First-principles data

When NbVO5 in P4/nmm is calculated with GGA-PBEsol, the formation energy is -2.56 eV per atom.